DFT results

According to HSEsol+SOC, the Rh-Cu-Pb compound Rh2CuPb in Fm-3m has a D(E) averaged from about 0.2 eV below to about 0.2 eV above E_F of 0.291 states/eV per atom and a Fermi velocity averaged over the Fermi surface of 6.690 10⁵ m/s.